Simulation summary

compound	case	functional	remark	result
Si(111) with a monolayer of F (one on each outermost Si atom)	etch step (*Si)SiF3 + H2O(g) → *SiH + SiF3(OH)(g) (H2O breaking the last Si-Si back bond; once the site has reacted with 2 F2), simulation cell of 1.15 nm²	HSE06-D3(BJ)//r²SCAN+rVV10	an adsorbed atom starts beneath the surface; its k-points omit Γ, so the gap may be too wide	calculated band gap of the thin slab before the reaction step, including surface states 1.94 eV; slab HOMO energy vs. vacuum before the reaction step -7.45 eV; E<sub>LUMO</sub> − E<sub>vac</sub> of the slab before reaction -5.51 eV
Si0.5Ge0.5(100), with OH on each dimer's Si and H on its Ge, on alternate sides of the row	etch step (*Ge)(*GeH)(*Si)Si(OH) + HF(g) → (*Ge)(*GeH)SiF(OH) + *SiH (HF breaking the Si-Si back bond), at the Si that starts bonded to O at 1.66, Si at 2.36, Ge at 2.40 and Ge at 2.47 Å, whose 2.36 Å bond breaks, 1.22 nm² cell	HSE06-D3(BJ)//r²SCAN+rVV10	its k-points omit Γ, so the gap may be too wide; one random arrangement of the alloy	calculated band gap of the thin slab before the reaction step, including surface states 1.89 eV; slab HOMO energy vs. vacuum before the reaction step -4.99 eV; E<sub>LUMO</sub> − E<sub>vac</sub> of the slab before reaction -3.10 eV; calculated E<sub>gap</sub> (thin slab, incl. surface states, TS) 1.97 eV; calculated E<sub>g</sub> of the thin slab with adsorbed products, surface states included 2.07 eV